crystal, space group, functional, result
BiCdSe2I, "C2/m, no. 12", r²SCAN shifted to the HSE06 gap + SOC, n(589 nm) at 34° from c 3.60; refractive index n at 35° from [100] (λ = 589 nm) 4.16; refractive index at 589 nm for light polarized along b 4.59
C26H34Br2N2, P-1, r²SCAN+rVV10, average atomic basin volume of carbon from Bader analysis 9.2 Å³; average atomic basin volume of hydrogen from Bader analysis 6.8 Å³; average atomic basin volume of nitrogen from Bader analysis 12.1 Å³; average atomic basin volume of bromine from Bader analysis 38.2 Å³
LaCoTcO6, P312, r²SCAN+U, nearest-neighbour bond length d(Co–O) 1.89 Å; nearest-neighbour bond length d(Tc–O) 1.91 Å; nearest-neighbour bond length d(La–O) 2.45 Å
RbSb(AsO4)2, R-3, r²SCAN, conduction-band effective mass 0.63 m_e